{"formula": "Zr3MoN4", "sg": "Cmmm", "case": "at 12 GPa", "xc": "PBEsol", "longest distance from Zr to its first shell of neighbours [Å]": 2.216, "change in volume [%]": -3.797}
{"formula": "Hf2ZrSi3N8", "sg": "P1", "case": "-1% biaxial strain in the (010) plane", "xc": "PBEsol", "longest distance from Zr to its first shell of neighbours [Å]": 2.212, "strain normal to the (010) plane [%]": 0.719}
{"formula": "Sr3ZrHfTiO9", "sg": "Amm2", "case": "at p = 20 GPa", "xc": "LDA", "longest distance from Zr to its first shell of neighbours [Å]": 2.026, "change in volume [%]": -8.619}
{"formula": "ZrGeO4", "sg": "Cmmm", "case": "at p = 4.5 GPa", "xc": "PBEsol", "longest distance from Zr to its first shell of neighbours [Å]": 2.095, "change in volume [%]": -1.965}
{"formula": "HfZrSnSiO8", "sg": "Pmmm", "xc": "PBEsol", "longest distance from Zr to its first shell of neighbours [Å]": 2.122}
{"formula": "Pb2ZrTiO6", "sg": "Pmm2", "xc": "PBEsol", "longest distance from Zr to its first shell of neighbours [Å]": 2.296}
{"formula": "HfZr3O8", "sg": "P1", "case": "-1.5% biaxial strain in the (001) plane", "xc": "PBE", "longest distance from Zr to its first shell of neighbours [Å]": 2.298, "strain normal to the (001) plane [%]": 1.458}
{"formula": "Pb3ZrTi2O9", "sg": "Pmm2", "xc": "PBEsol", "longest distance from Zr to its first shell of neighbours [Å]": 2.307}